Relaxed structures from a DFT study of TiBr4 adsorbed on Al-terminated Al3Ti(110) precovered with 17.1 H per nm²

They can include metastable forms and reference structures, such as a clean host or a free molecule. Learned potentials proposed many of the starting structures, and made any amorphous part.

A slab (Al66Br4H24Ti19, net moment 0.5 μB), relaxed in rev-vdW-DF2 with the first 48 atoms held:
113
Lattice="10.842 0 0 -2.7105 12.9145 0 0 0 27.5" pbc="T T F"
Al 1.355 2.152 6
Al 4.066 2.152 6
Al 6.776 2.152 6
Al 9.487 2.152 6
Al -1.355 6.457 6
Al 1.355 6.457 6
Al 4.066 6.457 6
Al 6.776 6.457 6
Al -1.355 10.762 6
Al 1.355 10.762 6
Al 4.066 10.762 6
Al 6.776 10.762 6
Al 0 0 7.355
Ti 2.711 0 7.355
Al 5.421 0 7.355
Ti 8.132 0 7.355
Ti 0 4.305 7.355
Al 2.71 4.305 7.355
Ti 5.421 4.305 7.355
Al 8.132 4.305 7.355
Al 0 8.61 7.355
Ti 2.711 8.61 7.355
Al 5.421 8.61 7.355
Ti 8.131 8.61 7.355
Al 1.355 2.152 8.71
Al 4.066 2.152 8.71
Al 6.776 2.152 8.71
Al 9.487 2.152 8.71
Al -1.355 6.457 8.71
Al 1.355 6.457 8.71
Al 4.066 6.457 8.71
Al 6.776 6.457 8.71
Al -1.355 10.762 8.71
Al 1.355 10.762 8.71
Al 4.066 10.762 8.71
Al 6.776 10.762 8.71
Ti 0 0 10.066
Al 2.711 0 10.066
Ti 5.421 0 10.066
Al 8.132 0 10.066
Al 0 4.305 10.066
Ti 2.71 4.305 10.066
Al 5.421 4.305 10.066
Ti 8.132 4.305 10.066
Ti 0 8.61 10.066
Al 2.711 8.61 10.066
Ti 5.421 8.61 10.066
Al 8.131 8.61 10.066
Al 6.774 2.141 11.432
Al 9.464 2.147 11.396
Al 1.344 2.164 11.401
Al 4.078 2.156 11.355
Al 1.372 6.422 11.438
Al 4.06 6.445 11.447
Al 6.765 6.478 11.424
Al 9.481 6.464 11.416
Al 4.07 10.736 11.444
Al 6.773 10.733 11.43
Al -1.369 10.804 11.446
Al 1.384 10.809 11.44
Al 5.429 8.613 12.631
Al 2.705 4.136 12.744
Al 8.111 4.134 12.68
Al 0.036 8.763 12.661
Al 0.017 0.121 12.808
Ti 2.693 0.055 12.834
Al 5.409 0.175 12.806
Ti -0.032 4.344 12.832
Ti 2.711 8.581 12.821
Ti 8.17 8.601 12.814
Ti 5.446 4.322 12.902
Ti 5.431 12.868 12.861
H 6.869 4.96 13.946
H 1.273 8.141 13.937
Al 4.058 2.188 14
H 9.375 4.618 13.995
H -1.217 8.38 13.964
H 6.663 12.122 14.038
Al 9.493 2.131 14.064
Al 1.341 10.888 14.136
H 4.308 12.111 14.123
Al 1.245 2.292 14.185
Al 1.315 6.278 14.201
Al 9.476 6.492 14.178
Al 4.047 6.652 14.213
Al 6.85 6.778 14.25
Al -1.34 10.905 14.163
Al 6.873 2.039 14.271
Al 4.007 10.396 14.267
Al 6.857 10.39 14.269
H 2.573 1.075 14.352
H 4.639 5.042 14.386
H 8.219 0.738 14.481
H 5.561 3.311 14.469
H 0.614 4.634 14.513
H 0.023 12.222 14.47
H 3.246 8.694 14.595
H 7.615 8.667 14.581
H 8.285 2.842 15.071
H 0.002 10.152 15.091
H 2.653 6.072 15.286
H 8.186 6.169 15.342
H -0.039 6.869 15.261
H 5.486 7.058 15.298
H 5.44 10.191 15.336
H 2.622 11.125 15.288
H 8.218 11.088 15.338
H 4.014 1.956 15.636
Br 6.374 1.483 16.746
Br 1.586 2.489 16.719
Ti 4.103 2.518 17.315
Br 4.575 4.799 17.679
Br 3.84 1.331 19.351

A slab (Al66Br4H24Ti19, net moment 0.5 μB), relaxed in rev-vdW-DF2 with the first 48 atoms held:
113
Lattice="10.842 0 0 -2.7105 12.9145 0 0 0 27.5" pbc="T T F"
Al 1.355 2.152 6
Al 4.066 2.152 6
Al 6.776 2.152 6
Al 9.487 2.152 6
Al -1.355 6.457 6
Al 1.355 6.457 6
Al 4.066 6.457 6
Al 6.776 6.457 6
Al -1.355 10.762 6
Al 1.355 10.762 6
Al 4.066 10.762 6
Al 6.776 10.762 6
Al 0 0 7.355
Ti 2.711 0 7.355
Al 5.421 0 7.355
Ti 8.132 0 7.355
Ti 0 4.305 7.355
Al 2.71 4.305 7.355
Ti 5.421 4.305 7.355
Al 8.132 4.305 7.355
Al 0 8.61 7.355
Ti 2.711 8.61 7.355
Al 5.421 8.61 7.355
Ti 8.131 8.61 7.355
Al 1.355 2.152 8.71
Al 4.066 2.152 8.71
Al 6.776 2.152 8.71
Al 9.487 2.152 8.71
Al -1.355 6.457 8.71
Al 1.355 6.457 8.71
Al 4.066 6.457 8.71
Al 6.776 6.457 8.71
Al -1.355 10.762 8.71
Al 1.355 10.762 8.71
Al 4.066 10.762 8.71
Al 6.776 10.762 8.71
Ti 0 0 10.066
Al 2.711 0 10.066
Ti 5.421 0 10.066
Al 8.132 0 10.066
Al 0 4.305 10.066
Ti 2.71 4.305 10.066
Al 5.421 4.305 10.066
Ti 8.132 4.305 10.066
Ti 0 8.61 10.066
Al 2.711 8.61 10.066
Ti 5.421 8.61 10.066
Al 8.131 8.61 10.066
Al 6.772 2.14 11.434
Al 9.462 2.148 11.395
Al 1.343 2.163 11.401
Al 4.077 2.157 11.354
Al 1.372 6.421 11.438
Al 4.059 6.445 11.447
Al 6.764 6.479 11.425
Al 9.48 6.464 11.416
Al 4.071 10.733 11.44
Al 6.774 10.736 11.433
Al -1.368 10.804 11.445
Al 1.385 10.809 11.442
Al 5.425 8.613 12.631
Al 2.705 4.136 12.743
Al 8.111 4.135 12.681
Al 0.031 8.763 12.661
Al 0.017 0.123 12.807
Ti 2.696 0.055 12.834
Al 5.41 0.172 12.808
Ti -0.033 4.344 12.833
Ti 2.706 8.579 12.82
Ti 8.166 8.603 12.816
Ti 5.446 4.323 12.901
Ti 5.43 12.869 12.86
H 6.867 4.962 13.947
H 1.267 8.14 13.934
Al 4.061 2.189 13.999
H 9.373 4.618 13.995
H -1.222 8.38 13.966
Al 9.493 2.127 14.063
Al 1.334 10.887 14.138
H 4.246 12.115 14.074
H 6.607 12.12 14.083
Al 1.245 2.295 14.186
Al 1.312 6.277 14.201
Al 9.473 6.493 14.178
Al 4.043 6.655 14.213
Al -1.346 10.906 14.161
Al 6.872 2.045 14.271
Al 6.847 6.78 14.252
Al 3.995 10.386 14.271
Al 6.845 10.399 14.266
H 2.576 1.08 14.352
H 4.632 5.043 14.382
H 8.206 0.738 14.48
H 5.56 3.316 14.47
H 0.611 4.634 14.515
H 0.017 12.221 14.471
H 3.24 8.68 14.595
H 7.608 8.674 14.582
H 8.287 2.841 15.071
H -0.004 10.15 15.091
H 2.65 6.074 15.286
H 8.184 6.17 15.343
H -0.042 6.869 15.26
H 5.483 7.058 15.3
H 5.423 10.194 15.336
H 2.616 11.116 15.294
H 8.212 11.093 15.334
H 4.014 1.967 15.636
Br 6.371 1.477 16.744
Br 1.584 2.488 16.72
Ti 4.101 2.513 17.319
Br 4.579 4.791 17.688
Br 3.835 1.321 19.352

A slab (Al66Br4H24Ti19, net moment 0.9 μB), relaxed in rev-vdW-DF2 with the first 48 atoms held:
113
Lattice="10.842 0 0 -2.7105 12.9145 0 0 0 27.5" pbc="T T F"
Al 1.355 2.152 6
Al 4.066 2.152 6
Al 6.776 2.152 6
Al 9.487 2.152 6
Al -1.355 6.457 6
Al 1.355 6.457 6
Al 4.066 6.457 6
Al 6.776 6.457 6
Al -1.355 10.762 6
Al 1.355 10.762 6
Al 4.066 10.762 6
Al 6.776 10.762 6
Al 0 0 7.355
Ti 2.711 0 7.355
Al 5.421 0 7.355
Ti 8.132 0 7.355
Ti 0 4.305 7.355
Al 2.71 4.305 7.355
Ti 5.421 4.305 7.355
Al 8.132 4.305 7.355
Al 0 8.61 7.355
Ti 2.711 8.61 7.355
Al 5.421 8.61 7.355
Ti 8.131 8.61 7.355
Al 1.355 2.152 8.71
Al 4.066 2.152 8.71
Al 6.776 2.152 8.71
Al 9.487 2.152 8.71
Al -1.355 6.457 8.71
Al 1.355 6.457 8.71
Al 4.066 6.457 8.71
Al 6.776 6.457 8.71
Al -1.355 10.762 8.71
Al 1.355 10.762 8.71
Al 4.066 10.762 8.71
Al 6.776 10.762 8.71
Ti 0 0 10.066
Al 2.711 0 10.066
Ti 5.421 0 10.066
Al 8.132 0 10.066
Al 0 4.305 10.066
Ti 2.71 4.305 10.066
Al 5.421 4.305 10.066
Ti 8.132 4.305 10.066
Ti 0 8.61 10.066
Al 2.711 8.61 10.066
Ti 5.421 8.61 10.066
Al 8.131 8.61 10.066
Al 1.386 10.739 11.341
Al 4.043 2.181 11.422
Al 1.363 6.443 11.373
Al 9.449 6.417 11.401
Al 4.075 6.511 11.408
Al 6.754 6.495 11.449
Al -1.385 10.705 11.397
Al 4.061 10.754 11.396
Al 6.758 10.776 11.392
Al 1.334 2.146 11.455
Al 6.743 2.137 11.481
Al 9.471 2.136 11.5
Al 10.808 0.011 12.746
Al 5.408 0.099 12.678
Al 2.646 4.317 12.671
Al -0.031 8.409 12.674
Ti 2.653 8.648 12.745
Al 5.409 8.663 12.687
Al 8.074 4.125 12.784
Ti 0.015 12.871 12.801
Ti -0.077 4.319 12.856
Ti 5.39 4.351 12.851
H 0.007 11.062 12.904
Ti 8.141 8.63 13.043
Ti 5.405 12.829 12.992
H 3.982 5.021 13.882
H 1.247 8.814 13.913
H 3.85 12.354 13.917
H 9.284 4.839 14.029
H -1.364 12.425 14.028
H 1.381 12.438 14.014
Al 3.999 2.218 14.091
H 6.66 4.944 14.103
Al 1.271 6.297 14.068
Al 6.692 10.675 14.073
Al 1.391 2.367 14.166
Al -1.306 6.628 14.244
Al 3.803 6.802 14.196
Al 4.001 10.428 14.224
Al 1.449 10.667 14.182
H 2.69 0.91 14.331
Al 6.537 6.681 14.302
Al -1.352 10.676 14.338
H 7.961 1.016 14.444
Al 9.597 2.04 14.364
Al 6.648 2.327 14.495
H 0.167 3.648 14.533
H 5.183 3.566 14.484
H 3.134 8.555 14.492
H -1.706 8.853 14.557
H 6.006 12.176 14.629
H 5.195 1.344 14.924
H 0.348 1.392 15.05
H 2.757 2.881 15.175
H 0.171 10.317 15.202
H 2.487 6.162 15.291
H 5.008 6.98 15.28
H 2.745 11.014 15.36
H 9.213 2.512 15.833
Ti 7.913 8.591 15.903
H 6.912 2.696 16.017
Br 5.486 9.726 16.407
Br -0.609 7.521 16.593
Br -2.053 10.976 16.722
Br 7.022 6.355 16.82

A slab (Al66Br4H24Ti19, net moment 0.5 μB), relaxed in rev-vdW-DF2 with the first 48 atoms held:
113
Lattice="10.842 0 0 -2.7105 12.9145 0 0 0 27.5" pbc="T T F"
Al 1.355 2.152 6
Al 4.066 2.152 6
Al 6.776 2.152 6
Al 9.487 2.152 6
Al -1.355 6.457 6
Al 1.355 6.457 6
Al 4.066 6.457 6
Al 6.776 6.457 6
Al -1.355 10.762 6
Al 1.355 10.762 6
Al 4.066 10.762 6
Al 6.776 10.762 6
Al 0 0 7.355
Ti 2.711 0 7.355
Al 5.421 0 7.355
Ti 8.132 0 7.355
Ti 0 4.305 7.355
Al 2.71 4.305 7.355
Ti 5.421 4.305 7.355
Al 8.132 4.305 7.355
Al 0 8.61 7.355
Ti 2.711 8.61 7.355
Al 5.421 8.61 7.355
Ti 8.131 8.61 7.355
Al 1.355 2.152 8.71
Al 4.066 2.152 8.71
Al 6.776 2.152 8.71
Al 9.487 2.152 8.71
Al -1.355 6.457 8.71
Al 1.355 6.457 8.71
Al 4.066 6.457 8.71
Al 6.776 6.457 8.71
Al -1.355 10.762 8.71
Al 1.355 10.762 8.71
Al 4.066 10.762 8.71
Al 6.776 10.762 8.71
Ti 0 0 10.066
Al 2.711 0 10.066
Ti 5.421 0 10.066
Al 8.132 0 10.066
Al 0 4.305 10.066
Ti 2.71 4.305 10.066
Al 5.421 4.305 10.066
Ti 8.132 4.305 10.066
Ti 0 8.61 10.066
Al 2.711 8.61 10.066
Ti 5.421 8.61 10.066
Al 8.131 8.61 10.066
Al 4.072 2.149 11.358
Al 6.767 2.138 11.437
Al 1.351 2.167 11.398
Al 9.455 2.171 11.388
Al 1.376 6.42 11.436
Al -1.356 6.466 11.417
Al 6.765 6.481 11.424
Al 6.772 10.732 11.43
Al -1.364 10.778 11.417
Al 1.378 10.798 11.414
Al 4.062 6.453 11.453
Al 4.068 10.743 11.455
Al 5.439 8.619 12.627
Al 8.102 4.14 12.68
Al 0.066 8.755 12.653
Ti 2.634 0.048 12.803
Al -0.028 0.189 12.768
Al 5.375 0.163 12.821
Al 2.704 4.13 12.752
Ti -0.038 4.359 12.824
Ti 2.719 8.588 12.829
Ti 8.198 8.613 12.829
Ti 5.445 4.323 12.903
Ti 5.427 12.867 12.869
H 1.285 8.124 13.946
Al 4.027 2.155 14.003
H 9.371 4.619 13.992
H 6.865 4.955 13.954
H -1.213 8.384 14.008
H 6.749 12.135 13.98
H -1.364 12.427 14.049
Al 9.492 2.157 14.068
Al 1.349 10.925 14.13
Al 1.249 2.298 14.178
Al 1.314 6.271 14.201
Al -1.357 6.487 14.177
Al 4.051 6.663 14.219
Al 6.849 6.775 14.242
Al -1.328 10.684 14.219
H 4.396 12.093 14.19
Al 6.854 2.043 14.272
Al 4.007 10.403 14.284
Al 6.859 10.387 14.284
H 2.602 0.986 14.397
H 4.629 5.046 14.383
H 8.208 0.755 14.479
H 5.547 3.311 14.465
H 0.612 4.628 14.507
H 3.295 8.621 14.594
H 7.597 8.622 14.577
H 8.277 2.851 15.071
H 2.652 6.077 15.281
H 8.185 6.173 15.331
H -0.037 6.86 15.267
H 5.489 7.065 15.295
H 5.459 10.173 15.346
H 0.035 10.298 15.25
H 2.648 11.098 15.303
H 8.19 11.002 15.375
H 4.026 1.966 15.641
Br 1.581 2.481 16.715
Br 6.375 1.5 16.757
Ti 4.097 2.518 17.322
Br 4.558 4.802 17.682
Br 3.828 1.335 19.358

A slab (Al66Br4H24Ti19, net moment 0.9 μB), relaxed in rev-vdW-DF2 with the first 48 atoms held:
113
Lattice="10.842 0 0 -2.7105 12.9145 0 0 0 27.5" pbc="T T F"
Al 1.355 2.152 6
Al 4.066 2.152 6
Al 6.776 2.152 6
Al 9.487 2.152 6
Al -1.355 6.457 6
Al 1.355 6.457 6
Al 4.066 6.457 6
Al 6.776 6.457 6
Al -1.355 10.762 6
Al 1.355 10.762 6
Al 4.066 10.762 6
Al 6.776 10.762 6
Al 0 0 7.355
Ti 2.711 0 7.355
Al 5.421 0 7.355
Ti 8.132 0 7.355
Ti 0 4.305 7.355
Al 2.71 4.305 7.355
Ti 5.421 4.305 7.355
Al 8.132 4.305 7.355
Al 0 8.61 7.355
Ti 2.711 8.61 7.355
Al 5.421 8.61 7.355
Ti 8.131 8.61 7.355
Al 1.355 2.152 8.71
Al 4.066 2.152 8.71
Al 6.776 2.152 8.71
Al 9.487 2.152 8.71
Al -1.355 6.457 8.71
Al 1.355 6.457 8.71
Al 4.066 6.457 8.71
Al 6.776 6.457 8.71
Al -1.355 10.762 8.71
Al 1.355 10.762 8.71
Al 4.066 10.762 8.71
Al 6.776 10.762 8.71
Ti 0 0 10.066
Al 2.711 0 10.066
Ti 5.421 0 10.066
Al 8.132 0 10.066
Al 0 4.305 10.066
Ti 2.71 4.305 10.066
Al 5.421 4.305 10.066
Ti 8.132 4.305 10.066
Ti 0 8.61 10.066
Al 2.711 8.61 10.066
Ti 5.421 8.61 10.066
Al 8.131 8.61 10.066
Al 1.336 2.158 11.409
Al 6.766 2.16 11.427
Al 1.326 6.447 11.41
Al 6.747 6.463 11.411
Al 1.32 10.735 11.426
Al -1.385 10.776 11.378
Al 4.011 10.786 11.437
Al 6.737 10.759 11.378
Al 4.055 2.135 11.455
Al 9.48 2.129 11.457
Al 4.046 6.461 11.455
Al 9.473 6.48 11.488
Al 2.6 4.312 12.609
Al 8.04 4.349 12.623
Al -0.064 8.768 12.747
Al 5.382 8.807 12.733
Al 2.673 12.757 12.707
Al 8.11 12.818 12.711
Ti -0.081 4.286 12.804
Ti 5.34 4.293 12.82
Ti 2.698 0.007 12.925
Ti 8.102 0.013 12.922
Ti 2.678 8.575 12.891
Ti 8.067 8.626 12.94
H 6.612 0.593 13.937
H 1.256 7.877 13.887
H 6.589 7.907 13.861
H 1.267 0.697 13.954
H 9.282 4.099 13.957
H 3.902 4.21 14.022
Al -1.392 10.776 14.023
Al 6.828 10.86 14.03
Al 3.94 2.198 14.202
Al 9.352 2.17 14.205
Al 6.588 2.437 14.235
Al 1.157 2.474 14.25
Al 1.124 6.106 14.245
Al 6.583 6.127 14.249
Al 3.944 6.342 14.198
Al 9.334 6.616 14.206
Al 1.372 10.766 14.218
Al 4.027 10.599 14.286
H 3.439 7.944 14.418
H 5.329 11.88 14.447
H 3.459 0.578 14.481
H 8.769 0.59 14.518
H 2.559 9.386 14.484
H -0.106 11.967 14.487
H 5.918 4.286 14.557
H 0.419 4.35 14.572
H 8.473 8.361 14.737
H 8.031 5.901 15.203
H 2.745 11.427 15.176
H 5.29 1.881 15.343
H 2.563 2.704 15.275
H 7.967 2.703 15.267
H 2.553 5.876 15.257
H 5.285 6.691 15.338
H -0.162 6.8 15.312
H -0.155 1.92 15.353
Ti 8.11 9.747 16.151
Br 0.079 9.848 16.315
Br 5.3 9.765 16.358
Br 8.08 11.992 17.052
Br 8.105 7.756 17.559

A slab (Al66Br4H24Ti19, net moment 0.3 μB), relaxed in rev-vdW-DF2 with the first 48 atoms held:
113
Lattice="10.842 0 0 -2.7105 12.9145 0 0 0 27.5" pbc="T T F"
Al 1.355 2.152 6
Al 4.066 2.152 6
Al 6.776 2.152 6
Al 9.487 2.152 6
Al -1.355 6.457 6
Al 1.355 6.457 6
Al 4.066 6.457 6
Al 6.776 6.457 6
Al -1.355 10.762 6
Al 1.355 10.762 6
Al 4.066 10.762 6
Al 6.776 10.762 6
Al 0 0 7.355
Ti 2.71 0 7.355
Al 5.421 0 7.355
Ti 8.132 0 7.355
Ti 0 4.305 7.355
Al 2.71 4.305 7.355
Ti 5.421 4.305 7.355
Al 8.132 4.305 7.355
Al 0 8.61 7.355
Ti 2.71 8.61 7.355
Al 5.421 8.61 7.355
Ti 8.132 8.61 7.355
Al 1.355 2.152 8.71
Al 4.066 2.152 8.71
Al 6.776 2.152 8.71
Al 9.487 2.152 8.71
Al -1.355 6.457 8.71
Al 1.355 6.457 8.71
Al 4.066 6.457 8.71
Al 6.776 6.457 8.71
Al -1.355 10.762 8.71
Al 1.355 10.762 8.71
Al 4.066 10.762 8.71
Al 6.776 10.762 8.71
Ti 0 0 10.066
Al 2.71 0 10.066
Ti 5.421 0 10.066
Al 8.132 0 10.066
Al 0 4.305 10.066
Ti 2.71 4.305 10.066
Al 5.421 4.305 10.066
Ti 8.132 4.305 10.066
Ti 0 8.61 10.066
Al 2.71 8.61 10.066
Ti 5.421 8.61 10.066
Al 8.132 8.61 10.066
Al 1.32 2.142 11.437
Al 4.03 2.176 11.427
Al 9.43 2.187 11.437
Al 1.345 6.447 11.446
Al 6.767 6.436 11.414
Al 4.06 6.47 11.407
Al 9.479 6.468 11.424
Al -1.373 10.726 11.45
Al 1.34 10.753 11.448
Al 4.055 10.753 11.43
Al 6.729 2.152 11.469
Al 6.767 10.778 11.473
Al 5.34 0.082 12.704
Al 2.695 4.183 12.696
Al 8.118 4.252 12.697
Al -0.041 8.594 12.683
Al 5.345 8.642 12.668
Al 10.773 0.13 12.774
Ti 5.405 4.316 12.805
Ti 0.003 4.355 12.849
Ti 2.666 8.586 12.764
Ti 8.051 8.573 12.812
Ti 8.077 0.001 12.882
Ti -0.06 12.891 12.877
H 3.874 12.252 13.839
H 3.948 4.903 13.874
H 6.628 8.064 13.927
H -1.497 12.178 13.868
H 9.433 4.884 13.994
Al 9.485 2.181 14.143
Al 4.056 2.08 14.169
Al 1.34 2.283 14.163
Al 6.636 6.232 14.215
Al 1.243 6.614 14.214
Al 3.918 6.72 14.235
Al 9.32 6.711 14.243
Al 1.168 10.594 14.177
Al 6.587 10.758 14.178
Al 6.739 2.413 14.254
Al -1.613 10.383 14.292
Al 3.827 10.388 14.26
H 2.48 0.851 14.44
H 7.79 0.946 14.38
H 0.899 4.897 14.373
H 0.664 12.224 14.399
H 5.918 12.312 14.504
H 5.735 3.955 14.564
H 2.916 8.694 14.562
H 8.553 8.661 14.582
H 5.442 1.67 15.233
H 2.824 2.818 15.189
H 8.213 2.855 15.224
H 2.524 11.056 15.246
H 7.967 6.097 15.346
H 2.611 6.188 15.333
H 5.275 6.863 15.321
H -0.175 6.96 15.332
H -0.231 10.207 15.316
H 5.249 10.172 15.259
H 7.93 11.065 15.319
Br 4.494 12.585 17.394
Br 0.639 12.66 17.487
Br 2.513 9.241 17.744
Ti 2.566 11.55 18.289
Br 2.626 11.752 20.617

A slab (Al66H24Ti18), relaxed in rev-vdW-DF2 with the first 48 atoms held:
108
Lattice="10.842 0 0 -2.7105 12.9145 0 0 0 27.5" pbc="T T F"
Al 1.355 2.152 6
Al 4.066 2.152 6
Al 6.776 2.152 6
Al 9.487 2.152 6
Al -1.355 6.457 6
Al 1.355 6.457 6
Al 4.066 6.457 6
Al 6.776 6.457 6
Al -1.355 10.762 6
Al 1.355 10.762 6
Al 4.066 10.762 6
Al 6.776 10.762 6
Al 0 0 7.355
Ti 2.711 0 7.355
Al 5.421 0 7.355
Ti 8.132 0 7.355
Ti 0 4.305 7.355
Al 2.71 4.305 7.355
Ti 5.421 4.305 7.355
Al 8.132 4.305 7.355
Al 0 8.61 7.355
Ti 2.711 8.61 7.355
Al 5.421 8.61 7.355
Ti 8.131 8.61 7.355
Al 1.355 2.152 8.71
Al 4.066 2.152 8.71
Al 6.776 2.152 8.71
Al 9.487 2.152 8.71
Al -1.355 6.457 8.71
Al 1.355 6.457 8.71
Al 4.066 6.457 8.71
Al 6.776 6.457 8.71
Al -1.355 10.762 8.71
Al 1.355 10.762 8.71
Al 4.066 10.762 8.71
Al 6.776 10.762 8.71
Ti 0 0 10.066
Al 2.711 0 10.066
Ti 5.421 0 10.066
Al 8.132 0 10.066
Al 0 4.305 10.066
Ti 2.71 4.305 10.066
Al 5.421 4.305 10.066
Ti 8.132 4.305 10.066
Ti 0 8.61 10.066
Al 2.711 8.61 10.066
Ti 5.421 8.61 10.066
Al 8.131 8.61 10.066
Al 9.476 2.14 11.414
Al 1.346 2.152 11.363
Al 4.079 2.163 11.438
Al 6.779 2.155 11.375
Al 1.376 6.421 11.447
Al -1.353 6.467 11.422
Al 4.066 6.451 11.436
Al 6.77 6.484 11.414
Al 4.059 10.746 11.45
Al 6.762 10.726 11.417
Al -1.378 10.802 11.441
Al 1.374 10.813 11.439
Al 5.431 8.615 12.625
Al 0.038 8.756 12.647
Al 8.132 4.136 12.673
Al -0.01 0.082 12.761
Al 2.72 4.096 12.777
Ti 2.712 8.588 12.818
Ti 8.174 8.602 12.807
Ti 2.662 0.054 12.85
Al 5.372 0.212 12.868
Ti -0.021 4.345 12.886
Ti 5.463 4.351 12.877
Ti 5.417 12.863 12.862
H 6.866 5.001 13.931
Al 1.21 2.172 13.982
H 9.379 4.656 14.039
H 1.272 8.219 13.952
H -1.215 8.424 13.96
H 6.742 12.134 13.963
Al 6.843 2.144 14.054
Al 9.447 2.126 14.144
Al 1.349 10.908 14.134
Al 1.343 6.343 14.204
Al 9.469 6.521 14.189
Al 4.054 6.689 14.21
Al 6.845 6.79 14.236
Al 4.022 10.426 14.249
Al -1.338 10.881 14.155
H 4.438 12.104 14.231
Al 4.065 2.213 14.302
H 4.564 5.046 14.329
Al 6.867 10.38 14.262
H 2.527 1.061 14.434
H 8.227 0.741 14.464
H 5.619 3.403 14.465
H 0.645 4.754 14.54
H -0.018 12.2 14.473
H 3.26 8.716 14.586
H 7.623 8.663 14.573
H 0.022 10.143 15.083
H 8.088 2.744 15.185
H -0.041 6.924 15.246
H 2.675 6.127 15.316
H 5.48 7.046 15.314
H 5.472 10.174 15.328
H 2.637 11.123 15.29
H 8.225 11.08 15.339
H 8.175 6.201 15.353
H 4.022 2.245 15.907
